Simulation summary

When MnPtNi$_{6}$ (space group Fm-3m, No. 225) is calculated with GGA-PBE (remark: doubtful: it includes the strain energy of another functional's geometry), the formation energy is -0.08 eV per atom.
We ran GGA-PBEsol on SrPbZr2O6 (space group P4/mmm) (remark: doubtful: it includes the strain energy of another functional's geometry) and found that its formation energy is -2.91 eV per atom.
When MoSeTe (space group P6$_{3}$mc, No. 186) is calculated with PBE+D3(BJ), the formation energy is -0.47 eV per atom.
When a sheet of InS is calculated with GGA-PBEsol, the formation energy is -0.54 eV per atom.
We ran GGA-PBEsol on a two-dimensional crystal of GaSbSe$_{3}$ and found that its formation energy is -0.32 eV per atom.
When VSi (space group F-43m, No. 216) is calculated with r2SCAN meta-GGA, the formation energy is 1.01 eV per atom.
We ran DFT-LDA on VNbN2 (space group P-3m1) (remark: doubtful: it includes the strain energy of another functional's geometry) and found that its formation energy is -1.43 eV per atom.
When Tm2Mn3Sb3O14 (space group C2/m) is calculated with PBE+U, the formation energy is -2.48 eV per atom.